First-principles data

At the GGA-PBEsol level, a (10-10) slab of K2Sb2HfS6 [P-3] (5.9 Å film) shows a conduction band minimum below the vacuum level of 3.53 eV.
At the GGA-PBEsol level, O on the N site (next to 3 Hf and 3 Ti) in HfTiVN3 [P3m1] (16.7% O) shows a near-Fermi-level density of states (DOS, window half-width ≈ 0.4 eV) of 0.515 states/eV per atom.
At the PET-OMat-S (machine-learned potential) level, PtZnAl4 [I422] shows a mean atomic volume of 16.2 A^3/atom.
According to PET-OMAD-S (machine-learned potential), Ag4Al3In [P-6m2] has a θ_D from elastic constants of 219.3 K.
According to optB88-vdW, a (100) slab of Sc5InN6 [C2/m] (9.6 Å film) has a conduction band minimum below the vacuum level of 3.09 eV.
According to DFT-LDA, a neutral As vacancy in Mo5As4 [I4/m] (27-atom cell, Mo-rich) (remark: doubtful: it includes the strain energy of another functional's geometry) has a formation energy E_f of 2.88 eV.
According to GGA-PBE, a (11-20) slab of Nb3VC2 [P3m1] (4.6 Å film) has a mean nearest-neighbour (NN) spacing of 2.057 angstrom, a slab thickness d between the centres of the outermost atoms of 3.026 angstrom and a shortest interatomic distance d_min of 1.962 angstrom.
According to DFT-LDA, a neutral S vacancy (next to 3 Sn) in TiSn3S8 [R-3m] (24-atom cell, from the pure elements) (remark: doubtful: it includes the strain energy of another functional's geometry) has a formation energy E_f of 1.25 eV.
According to DFT-LDA, Ge2C3Si3 [P3m1] has a near-Fermi-level density of states (DOS, window half-width ≈ 0.4 eV) of 0.146 states/eV per atom.
According to GGA-PBEsol, Ta substituting for Nb (next to 2 C and 4 N) in Hf2Nb2CN3 [Pm] (1 in 8) has a near-Fermi-level density of states (DOS, window half-width ≈ 0.4 eV) of 0.302 states/eV per atom.
According to GGA-PBEsol, a (100) slab of TaNbO5 [Pmn2_1] (3.8 Å film) has an ionisation energy of 6.79 eV.
At the revTPSS level, a (110) slab of zinc blende InSb [F-43m] (11.6 Å film) shows an ionisation energy of 4.55 eV. When the (110) surface of InSb (F-43m) is measured, the ionisation energy is 4.77 eV (single crystal, (110) face, photoelectric threshold).
According to r2SCAN meta-GGA, the (010) surface of HfWO4 [Cmmm] (3.5 Å film) (remark: doubtful: it includes the strain energy of another functional's geometry) has a surface energy of 1.24 J/m^2.
According to DFT-LDA, a sheet of TiS2 [P-3m1] (3 layers) has a work function of 6.09 eV.
According to r2SCAN meta-GGA, Fe on the Ti site in TiH [Fm-3m] (1 in 16) has a near-Fermi-level density of states (DOS, window half-width ≈ 0.4 eV) of 0.694 states/eV per atom, a spin polarization P close to the Fermi level of -1.65 %, a net spin magnetic moment per cell of 1.472 μ_B and a highest spin magnetic moment among all atomic sites of 2.631 μ_B.
At the MACE-MPA-0 (machine-learned potential) level, Li3Al2GaO6 [C2/m] shows a mean atomic volume of 8.1 A^3/atom.
According to GGA-PBEsol, In4GaSb5 [R3m] has a formation energy from the elements of -0.07 eV per atom.
At the GGA-PBEsol level, NaNCO [Cm] shows a computed E_g of 4.37 eV.
According to PET-MAD-S 1.6+D3(BJ) (machine-learned potential), WMoSe3Te [Pmc2_1] has a bulk elastic modulus of 44 GPa.
According to DFT-LDA, a (100) slab of TiO2-II [Pbcn] (6.8 Å film) has a mean nearest-neighbour (NN) spacing of 1.829 angstrom, a slab thickness d between the centres of the outermost atoms of 6.529 angstrom and a shortest interatomic distance d_min of 1.766 angstrom.
According to GGA-PBEsol, AlInO3 [R32] has a cell length a of 5.192 angstrom and a c of 13.61 angstrom.
At the GGA-PBEsol level, Co3SeSi2S [R3m] shows a cell length a of 5.029 angstrom and a c of 12.24 angstrom.
At the r2SCAN meta-GGA level, BaSrSbVO6 [Pm] shows a near-Fermi-level density of states (DOS, window half-width ≈ 0.4 eV) of 0.107 states/eV per atom, a spin polarization P close to the Fermi level of 60.67 % and a highest spin magnetic moment among all atomic sites of 0.461 μ_B.
According to GGA-PBEsol, MoSi4C5 [P3m1] (remark: doubtful: the average over energy may be far from the value at the Fermi level itself, and can even change the other way) has a near-Fermi-level density of states (DOS, window half-width ≈ 0.4 eV) of 0.212 states/eV per atom.
According to GGA-PBEsol, a (001) slab of TiMoN2O2 [C2/m] (6.3 Å film) has a mean nearest-neighbour (NN) spacing of 1.828 angstrom, a slab thickness d between the centres of the outermost atoms of 4.553 angstrom and a shortest interatomic distance d_min of 1.718 angstrom.
According to r2SCAN+D3(BJ), a sheet of WMoS3Se [Cm] (1 layer) has a mean nearest-neighbour (NN) spacing of 2.420 angstrom, a separation of the outermost nuclei along the surface normal of 3.268 angstrom, a cell length a of 3.206 angstrom and a b lattice parameter of 5.546 angstrom.
At the RPBE level, Pt2AuGa3 [C2] (remark: doubtful: the k-mesh, or the interpolation on it, may be too coarse) shows a near-Fermi-level density of states (DOS, window half-width ≈ 0.4 eV) of 0.343 states/eV per atom.
At the PBE+D3(BJ)+SOC level, a (111) slab of antifluorite Li2Te [Fm-3m] (11.2 Å film) shows a computed min. direct gap of 2.805 eV.
At the GGA-PBEsol level, a (100) slab of YSc2InN4 [I4/mmm] (11.6 Å film) shows a computed E_g of 0.90 eV.
According to GGA-PBE, a (100) slab of Ru2Ir [Immm] (9.5 Å film) has a work function of 4.63 eV.
At the GGA-PBE level, ScBiSb2Se3Te3 [Pm] shows a formation energy from the elements of -0.52 eV per atom.
According to PET-OMat-S (machine-learned potential), a neutral As antisite on the Ag site in SrAgNiAs2 [I-4m2] (under +2% of biaxial strain in the (001) plane, 25-atom cell, from the pure elements) has a formation energy E_f of 0.79 eV.